Calculated properties

PbZrO₃ [No. 38]; r²SCAN; energy relative to the Pm-3m structure: -47.93 meV/atom
cubic BaTiO3 [Pm-3m], started as Pmmm; GGA-PBEsol; energy relative to the Pm-3m structure: 0.00 meV/atom
YAlO3 [I4/mcm]; r²SCAN; energy relative to the Pm-3m structure: -77.02 meV/atom
PbTiO₃ [No. 99]; rVV10; energy relative to the Pm-3m structure: -19.81 meV/atom